With r2SCAN meta-GGA, we obtain for tetragonal AmNiBN in P4/nmm a maximum local magnetic moment of 5.69 μ_B, a J_s of 0.00 T, a magnitude of the spin polarization at the Fermi level of 0.0 % and an energy of the lowest non-ferromagnetic order relative to the ferromagnetic state of -13 meV per magnetic atom.

Calculations on Mg3ZnO4 in P2/c with r2SCAN meta-GGA yield a calculated E_gap of 4.2 eV.